Simulation summary

Calculations on L12 Cu3Zn with DFT (r2SCAN) yield an interband ε2 (0.5 eV) of 33, an interband ε2 (0.75 eV) of 9.1, an interband ε2 (1 eV) of 4.4, an interband ε2 (1.25 eV) of 2.7, an interband ε2 (1.5 eV) of 2.1 and an interband ε2 (2 eV) of 3.3. Calculations on NbP4O12 in C2/c with DFT (r2SCAN) yield a hole mass (along b) of 36 m_e. With hybrid DFT (HSE06), we obtain for tetragonal Pd2PoO4 in #88 a calculated band gap of 1.6 eV. With DFT (r2SCAN), we obtain for tetragonal Ru2NbIn in #123 an electrons per atom (filled shells, Ru 4d) of 7.4, a band centre from the Fermi level (filled shells, Ru 4d) of -3.01 eV, an electrons per atom (filled shells, Nb 4d) of 3.9, a band centre from the Fermi level (filled shells, Nb 4d) of -3.77 eV, an electrons per atom (filled shells, In 5s) of 1.0 and a band centre from the Fermi level (filled shells, In 5s) of -7.23 eV. With hybrid DFT (HSE06), we obtain for orthorhombic NdDyCr2O8 in #22 (remark: 4f levels left out) a calculated band gap of 2.0 eV. With DFT (r2SCAN), we obtain for rhombohedral Cu8ZnIn3 in #160 a unscreened plasma energy of free electrons of 6.97 eV, a lowest plasmon of 12.36 eV, a plasmonic quality −ε1/ε2 at 633 nm of 0.82, a sunlight absorbed by an opaque piece of 27 %, a daylight through a 10 nm film of 20 % and a width of hyperbolic range of 0.00 eV. Calculations on orthorhombic Gd2Ti2O7 (gadolinium titanate) in #36 with DFT (r2SCAN) yield a net magnetic moment of 0.6 μB per atom. Calculations on tetragonal SrYPd2 in #123 with DFT (r2SCAN) yield a states at the Fermi level of 0.55 per eV per atom.